Calculated properties

formula & case & functional & remark & result \\
\hline
ζ-diniobium pentoxide & Cr substituting for Nb & DFT-HSE06 & a charge may not be stable; this method missed its lab check on levels & classical activation energy for non-radiative electron capture by a centre of charge -1 0.10 eV \\
NiCl2(10-14) with one added NiCl2 unit & reaction Ni(NMe3)2* + 2 Cl* → NiCl2(NMe3)2(g) at the added Ni atom (originally bonded to 4 Cl), 1.44 nm² cell & HSE06-D3(BJ)//r2SCAN+rVV10 & not checked against measurements & energy required for desorption of the etch product 1.57 eV \\